Computed values

Q: What does r²SCAN+rVV10 give for the reaction BH3(g) → BH2* + H* (dissociative adsorption) at two neighbouring rebonded atoms at a step's foot (bare Si and bare Si) on otherwise hydrogen-covered silicon (001)-(2×1) surface with SB steps in the rebonded configuration (in-plane supercell area 4.73 nm²)?
A: The change in zero-point energy from the separated reactants to the product is 0.08 eV.

Task: estimate the r²SCAN+rVV10 result for the reaction Cl* + H* → HCl(g) (recombinative desorption) at neighbouring atoms of two dimers in one row (Si-Cl and Si-H) on otherwise clean Si0.5Ge0.5(001)-2×1 (2.46 nm² cell) (remark: one random arrangement of the alloy).
Answer: zero-point vibrational contribution to the energy of reaction to the separated products -0.08 eV